| compound | space group | method | elastic stiffness c44 [GPa] | Poisson's ratio (Voigt–Reuss–Hill average) | polycrystalline longitudinal elastic wave velocity v_l [km s⁻¹] | S-wave velocity of the polycrystalline material [km s⁻¹] | θ_D^el [K] |
|---|---|---|---|---|---|---|---|
| Co2 Fe1 Pt1 | P4/mmm, #123 | MACE-MPA-0 (machine-learned potential) | 129.2 | 0.298 | 5.198 | 2.788 | 398.0 |